First-principles data

Calculations on HgSO4 in Pmn21 with the study of doping limits (r2SCAN, against HSE06's band edges) yield a p-type doping limit above the valence-band top of 0.84 eV and a n-type doping limit below the conduction-band bottom of 0.40 eV.
Calculations on monoclinic Zr$_8$Rh$_4$Cu$_4$InSn$_7$ in P2 with r2SCAN yield a volume of 20.5 Å³/atom.